When IrI3(ads) → IrI2(ads) + I(ads) on IrAl(110) with mixed Al/Ir termination is calculated with rev-vdW-DF2, the Ir-I distance in the transition state (breaking bond) is 3.36 Å, the magnitude of the transition state's imaginary frequency (rigid slab) is 23 cm-1, the net Bader charge on the adsorbate in the transition state is -1.32 e and the zero-point correction to the forward barrier is 0.00 eV.